| formula | symmetry | method | remark | formation energy [eV per atom] |
|---|---|---|---|---|
| Ba2La2CoTe2O12 | R-3 | r2SCAN | - | -2.42 |
| Sc6As2S | C2/m | r2SCAN | - | -1.24 |
| PbBi2Te2Se2 | P2/m | LDA | doubtful: it includes the strain energy of another functional's geometry | -0.33 |
| BeZn3S2Se2 | R3m | r2SCAN | - | -0.93 |
| Fe4Co8Si3Ge | Pm-3m | PBEsol | - | -0.35 |
| La3Au3As2PH3 | R3 | r2SCAN | - | -0.92 |
| SrNi2In2 | C2/m | HSE06 | doubtful: it includes the strain energy of another functional's geometry | -0.27 |
| In5AlAs3PSb2 | Pm | SG4 | - | -0.10 |
| HfSe4 | P4/mcc | PET-OMAD-S (machine-learned potential) | - | -0.82 |
| Zr2Ta2NbFe | C2/m | MACE-MPA-0 (machine-learned potential) | - | -0.03 |
| La3Mo2WN6 | C2/m | HSE06 | - | -1.02 |
| Sr3Pt | P6_322 | r2SCAN | - | -0.58 |